Crystal  Theory  Remark  Reaction energy with each species adsorbed separately [eV]
H-transfer step from adsorbed CH2CC to the Mo(111) surface, CH2CC* → CHCC* + H*  RPBE//rev-vdW-DF2  not checked against measurements  0.06
H-transfer step from adsorbed CH3CH2CH2CH2 to the Ru(10-11) surface, CH3CH2CH2CH2* → CH3CH2CH2CH* + H*  optB88-vdW//rev-vdW-DF2  not checked against measurements  -0.41